Simulation summary

Task: estimate the GGA-PBEsol result for silicon diffusion along the coincidence-site-lattice interface between iridium (111) and titanium-terminated TiN(111) (commensurate 16:13 interface supercell, rotated 13.9°, TiN strained 0.8%/0.8%) (remark: the same calculation in r2SCAN missed its lab check; an idealized interface; metastable, as the host can rebuild around the defect).
Answer: diffusion barrier of the Si_IrV_Ir pair along [1̄01] 2.13 eV and diffusion barrier of the Si_IrV_Ir pair along [12̄1] 2.13 eV